At the r2SCAN level, the (10-13) surface of BaLa2Cu6 (P6/mmm) shows a surface energy of 0.8 J/m2.

According to r2SCAN, the (0001) surface of Ba4IrPt3 (P-3m1) has a surface energy of 0.7 J/m2.

At the r²SCAN+rVV10 level, the (100) surface of Pt3O4 (Pm-3n) shows a surface energy of 1.7 J/m2.

At the r²SCAN+rVV10 level, a (100) slab of tetragonal platinous sulfide shows a surface energy of 1.3 J/m2.

According to PBE, the (100) surface of Pt3Cd (Pmma) has a surface energy of 1.1 J/m2.

At the r²SCAN+rVV10 level, a (211) slab of intermetallic Hf2Ni (I4/mcm) (non-spin-polarized) shows a surface energy of 2.3 J/m2.

At the r²SCAN+D4 level, a (0001) slab of NOF (nitrosyl fluoride) (R-3m) (remark: perhaps lowered by a distortion) shows a surface energy of 0.1 J/m2.

At the r²SCAN+rVV10 level, a (21-30) slab of intermetallic BaPt (P6_3/mmc) shows a surface energy of 0.8 J/m2.

At the r2SCAN level, the (001) surface of Ce2N2Te (I4/mmm) (another cut) (remark: may be polar) shows a surface energy of 1.4 J/m2.

At the r²SCAN+D4 level, a (0001) slab of BN (boron nitride) (P-6m2) (differently terminated) shows a surface energy of 3.1 J/m2.

According to r²SCAN+rVV10, a (110) slab of intermetallic YZrRh2 (Pm-3m) has a surface energy of 1.6 J/m2.

According to r2SCAN, a (001) slab of TaYON2 (Cc) has a surface energy of 1.7 J/m2.

At the r2SCAN level, a (010) slab of B33 NiHf (non-spin-polarized) shows a surface energy of 1.8 J/m2.

According to PBE, a (011) slab of LaIr2B2 (lanthanum iridium boride) (Fddd) has a surface energy of 1.6 J/m2.

At the r²SCAN+rVV10 level, a (010) slab of orthorhombic caustic soda shows a surface energy of 0.1 J/m2.

At the r2SCAN level, a (11-22) slab of AcCuSi (actinium copper silicide) (P-6m2) shows a surface energy of 1.1 J/m2.

According to r2SCAN, a (01-18) slab of intermetallic Li2Ac3Rh7 (R-3m) has a surface energy of 1.2 J/m2.

At the r²SCAN+rVV10 level, a (331) slab of intermetallic LiPt2Al (Fm-3m) shows a surface energy of 1.8 J/m2.

At the r2SCAN level, the (021) surface of Sr2Ru2Al (Cmce) shows a surface energy of 0.8 J/m2.

According to r2SCAN, the (110) surface of YCu4Al (Cmmm) has a surface energy of 1.6 J/m2.

At the r2SCAN level, a (311) slab of C15 Pt2Na (Fd-3m) shows a surface energy of 1.4 J/m2.

At the r²SCAN+rVV10 level, a (210) slab of Po (polonium) (Pm-3m) shows a surface energy of 0.4 J/m2.

At the PBE level, a (0001) slab of intermetallic SrCu2 (P6/mmm) shows a surface energy of 0.8 J/m2.

At the r²SCAN+rVV10 level, a (10-10) slab of V2CN (P6_3/mmc) shows a surface energy of 3.2 J/m2.